DFT results

AlH3* + ScBr3* → AlH3Br* + ScBr2* on Al3Sc(111) (Al/Sc termination) was studied in RPBE//rev-vdW-DF2 (remark: the saddle is only one stage's, and another may be higher; DFT didn't follow the whole path; the top lies below the separated reactants or products), where its activation barrier from the separately adsorbed reactants equals 0.58 eV.
Within HSE06, Li_Si in 4H-SiC in P63mc, hexagonal (4H polytype, quasi-cubic (k) Si site, neutral, 3 unpaired electrons) (remark: from a small supercell, whose images affect the defect strongly) is found to have a distance from Li to C (the 3 nearest C) of 2.06 Å, a stretching force constant between Li and C (the 3 nearest C) of 3.1 eV/Å², a distance from Li to C (the 4th nearest C) of 2.12 Å and a stretching force constant between Li and C (the 4th nearest C) of 2.3 eV/Å².
An O atom (bonded to 1 In, 1 Ga and 1 Zn; 2.78 Å from the defect) at an O vacancy holding two H (charge 0; as two H on metals; the missing O was bonded to 2 Ga and 1 Zn; nearest metals Ga at 1.9 Å, Ga at 2.0 Å, Zn at 2.2 Å, Ga at 3.1 Å and Ga at 3.2 Å) in amorphous 1:3:2 indium-gallium-zinc oxide was studied in HSE06 on r2SCAN geometries (remark: such values missed their lab check; a learned potential made the glass), where its quadrupole coupling C_Q of ¹⁷O equals 4.90 MHz.
Within transition-state theory on ωB97M-V//r2SCAN+rVV10, the ligand transfer F* + SiCl4 → Cl* + SiFCl3, which hands Cl to a top Si atom (originally bonded to 3 O and 1 F) on α-cristobalite SiO2(101) with an F coverage of 4.9 nm⁻² (1.63 nm² cell) (remark: r2SCAN+rVV10 missed its lab check on barriers) is found to have a log10 of the rate of crossing the barrier in s⁻¹ (from the gas at 1 Torr, per free site, 150 °C) of -20.6, a log10 of the rate of crossing the barrier in s⁻¹ (from the gas at 1 Torr, per free site, 250 °C) of -16.5, a log10 of the rate of crossing the barrier in s⁻¹ (from the gas at 1 Torr, per free site, 350 °C) of -13.7, a log10 of the rate constant of crossing the barrier in s⁻¹ (from the adsorbed state, 150 °C) of -13.7, a log10 of the rate constant of crossing the barrier in s⁻¹ (from the adsorbed state, 250 °C) of -8.9 and a log10 of the rate constant of crossing the barrier in s⁻¹ (from the adsorbed state, 350 °C) of -5.6.
Within r2SCAN + defect scattering theory, Cl_Zr in cubic Al3Zr in Pm-3m, cubic (remark: not checked against measurements) is found to have a residual resistivity in the dilute limit of 9.77 μΩ cm per at.%.
Within r2SCAN+rVV10//rev-vdW-DF2, the reaction Co(CH2CHCH2)(CO)2* → Co(CO)2* + CH2CHCH2* on Al/Co-terminated CoAl(110) (remark: the same calculation in rev-vdW-DF2 missed its lab check; the energy of spin polarization is rev-vdW-DF2's; no saddle was found on the path; the slab's lower magnetic state isn't used) is found to have an energy of the proposed path's top above the adsorbed reactant of 0.90 eV.
Within HSE06 on r2SCAN+rVV10 geometries, antipolar orthorhombic (Pbca) ZrO2 with Y on 6.25% of the cation sites and compensating vacancies on 1.56% of the O sites (clamped to the polar phase's (001) plane at 0% biaxial strain, in its own lowest orientation, one quasi-random Zr30Y2O63 cell) (remark: not checked against measurements) is found to have an energy relative to the polar Pca21 film of -0.9 meV per formula unit.
H interstitial in amorphous In-Ga-Zn-O (In:Ga:Zn = 2:3:1) (charge +1, as a hydroxyl whose O is bonded to Ga at 1.88 Å, In at 2.22 Å, with the next O 2.08 Å from H) was studied in r2SCAN (remark: a learned potential made the glass; this method's wavenumbers just missed their lab check), where its harmonic O-H stretch wavenumber equals 3509 cm-1, its O-H bond length equals 0.978 Å and its Bader charge of H equals 0.59 e.
vacant O site near the boundary between non-crystalline HfO2 and non-crystalline In3GaZn2O8 (0.0 Å into the amorphous HfO2 from interface 2, total charge +1, reaction: H in the O vacancy → the vacancy + H on a nearby anion) was studied in HISS (remark: one path at one site in one model; the reactants have a lower arrangement; not checked against measurements), where its forward barrier equals 1.49 eV.
Within RPBE, the fcc Rh(111) / Pd3Si-terminated Fe2P-type Pd2Si(0001) junction (listed from the bottom up, matched at 16:3 surface cells, strained by up to 2.1%, each crystal's close-packed rows turned from the last one's by 21°) (remark: the same calculation in r2SCAN missed its lab check; an idealized interface; a lower structure may exist) is found to have a work of adhesion (between the lower Rh and the upper Pd2Si) of 2.42 J/m².
the gas-phase dissociation GeHF2⁻ → GeF2 + H⁻ was studied in ωB97M-V//ωB97X-D3(BJ) (remark: not checked against measurements), where its dissociation energy at 0 K equals 2.83 eV.
the intermediate in the aqueous cleavage of the Ge-Ge bond of GeH(OH)2-GeH3 (a cluster model of germanium) by water (3 further explicit waters, in pure water, direct path with no adduct; at this point: with the bond broken and a new group on the center) was studied in B3LYP-D4/C-PCM, where its Ge-Ge distance (bond to the leaving group) equals 4.414 Å.
a single Ru adatom on a 1-ML pseudomorphic Co overlayer on Cu(111) was studied in transition-state theory on RPBE with PBEsol's prefactor (remark: not checked against measurements; the added element's arrangement is assumed; only a scale, as the barrier is under 3 kT), where its rate per path of hopping in the easiest direction (25 °C) equals 2e+11 s⁻¹, its rate per path of hopping in the easiest direction (100 °C) equals 3.3e+11 s⁻¹, its rate per path of hopping in the easiest direction (250 °C) equals 5.6e+11 s⁻¹ and its rate per path of hopping in the easiest direction (400 °C) equals 7.6e+11 s⁻¹.
Within PBE0-D3(BJ)//ωB97X-D3(BJ), the gas-phase abstraction Rh(Me-amd)(CO)2 + OH → Rh(CH3NC(CH2)NCH3)(CO)2 + H2O (Me-amd: N,N'-dimethylacetamidinate) (remark: the same calculation in ωB97M-V missed its lab check on activation energies) is found to have an activation enthalpy at 298 K (from separated reactants, doublet path) of -30.9 kJ/mol.
Within HSE06 ΔSCF on r2SCAN+rVV10 geometries, a surface Mg atom (bonded to 5 O, and to F of the adsorbate; level with the adsorbate-free surface's top heavy atom) beside reacted F2 (split into 2 × F (on Mg)) on MgO(100) (clean surface) (coverage 0.71 per nm²) (remark: its lab check passed, but had no case like this; other products may be lower) is found to have a core-level Mg 2p3/2 binding-energy shift (relative to the substrate's own line) of 1.14 eV.
a zb-Al0.67Sc0.33N supercell with Zn substituted at 6.25% of the cation positions and 2.08% of the N positions emptied to compensate (stress-free, one quasi-random Al29Sc16Zn3N47 cell) was studied in r2SCAN (remark: not checked against measurements), where its energy relative to the wurtzite phase equals 111.8 meV per formula unit.